{"formula": "gas-phase reaction [Y(iPr)3]2 → 2 Y(iPr)3", "xc": "ωB97M(2)//PBE0-D3(BJ)", "remark": "not checked against measurements", "dissociation enthalpy at 298 K [kJ/mol]": 220.0}
{"formula": "low-density non-crystalline InGaZnO4 (mass density 4.75 g/cm³)", "case": "O atom (bonded to 1 In, 1 Ga and 1 Zn at 1.88 to 2.07 Å), melt-quench model no. 8, without defects", "xc": "r2SCAN with semicore states", "remark": "such values missed their lab check; a learned potential made the glass", "quadrupole coupling C_Q of ¹⁷O [MHz]": 5.37}